Calculated properties

With LDA, we obtain for substitutional manganese on the vanadium site (Mn_{V}) (site 1 of 4) in HfNbV₂C₄ (space group R3m) (25% Mn substitution) (remark: doubtful) a net spin moment of the cell of 1.841 μB.

Calculations on neutral aluminum on the arsenic site (Al_{As}) (site 2 of 3) in Al₆PAs₅ (space group Cm) (periodic cell with 36 atoms) with rSCAN (remark: doubtful) yield a net spin moment of the cell of 1.999 μB.

Calculations on substitutional lead on the sodium site (Pb_{Na}) in NaBeAs (space group P6₃/mmc) (site fraction 1/8) with TASK yield a net spin moment of the cell of 0.997 μB and a largest spin moment on one atom of 0.181 μB.

With PBEsol, we obtain for substitutional sulfur on the oxygen site (S_{O}) (2-fold site) in Ni₂V₂O₇ (space group C2/m) (site fraction 1/21) a net spin moment of the cell of 12 μB and a largest spin moment on one atom of 1.516 μB.